Simulation summary

PET-OMAD-S (machine-learned potential) gives WPdTe3Se in P3m1 a G_H of 16.40 GPa, a Young's modulus (Voigt–Reuss–Hill average) of 44.77 GPa, a C11 of 96.14 GPa, a C12 of 47.88 GPa, a C13 of 42.69 GPa and a C33 of 58.52 GPa. PET-OMat-S (machine-learned potential) predicts that CoV3Ge2 (cobalt vanadium germanide) in P3m1 has a G_H of 41.78 GPa, a Young's modulus (Voigt–Reuss–Hill average) of 115.6 GPa, a C11 of 232.8 GPa, a C12 of 162.7 GPa, a C13 of 102.5 GPa and a C33 of 288.0 GPa. SevenNet-0 (machine-learned potential) predicts that SrCuS2 in P4/mmm has a G_H of 21.01 GPa, a Young's modulus (Voigt–Reuss–Hill average) of 56.10 GPa, a C11 of 118.2 GPa, a C12 of 65.00 GPa, a C13 of 20.89 GPa and a C33 of 83.16 GPa. CHGNet 0.3.0 (machine-learned potential) gives C15 ScIr2 in Fd-3m (constrained to the UIr2 lattice) a G_H of 31.84 GPa, a Young's modulus (Voigt–Reuss–Hill average) of 90.47 GPa, a C11 of 214.8 GPa, a C12 of 177.8 GPa, a C44 of 45.76 GPa and a Hill-averaged Poisson ratio of 0.421.